rutile tin dioxide, Sb_Sn–Zn_Sn, charge +1, spin 1, about C1 symmetry, nucleus: Sn with 6 O at 2.00 to 2.16 Å, 2.16 Å from the atom with the most spin, mean of 2 alike by HSE06 (remark: the isotropic part lacks core polarization) → tin-119 hyperfine tensor eigenvalue with the smallest absolute value 61.8 MHz, ¹¹⁹Sn HFC tensor principal value (second largest in magnitude) 64.8 MHz, principal ¹¹⁹Sn hyperfine coupling constant of largest magnitude 72.8 MHz